La3CdAlS7 [P63], at 600 K
functional: DFT-r2SCAN
cubic forces at classical thermal displacements percent of harmonic: 25
four phonon percent of heat carrying phonons scattering: 11
tunnelling percent of conductivity: 31

CuSc2B4O10 [P21/c], at 300 K
functional: DFT-r2SCAN
cubic forces at classical thermal displacements percent of harmonic: 11
four phonon percent of heat carrying phonons scattering: 4
tunnelling percent of conductivity: 9

Mo2GaC MAX phase [P63/mmc], at 600 K
functional: DFT-r2SCAN
cubic forces at classical thermal displacements percent of harmonic: 24
four phonon percent of heat carrying phonons scattering: 13
tunnelling percent of conductivity: 5

MnO(OH) [Pnma], at 600 K
functional: r²SCAN+U
cubic forces at classical thermal displacements percent of harmonic: 24
four phonon percent of heat carrying phonons scattering: 17
tunnelling percent of conductivity: 5

UNCl [P4/nmm], at 300 K
functional: DFT-r2SCAN
cubic forces at classical thermal displacements percent of harmonic: 12
four phonon percent of heat carrying phonons scattering: 7
tunnelling percent of conductivity: 2

cubic antiperovskite Sr3BiN, at T = 300 K
functional: r²SCAN+rVV10
cubic forces at classical thermal displacements percent of harmonic: 15
four phonon percent of heat carrying phonons scattering: 15
tunnelling percent of conductivity: 7

CaCuO2 [Cmcm, No. 63], at T = 600 K
functional: DFT-r2SCAN
cubic forces at classical thermal displacements percent of harmonic: 25
four phonon percent of heat carrying phonons scattering: 15
tunnelling percent of conductivity: 15

Ba3Hf2TiO9 [P-3m1], at 600 K
functional: DFT-r2SCAN
cubic forces at classical thermal displacements percent of harmonic: 19
four phonon percent of heat carrying phonons scattering: 17
tunnelling percent of conductivity: 23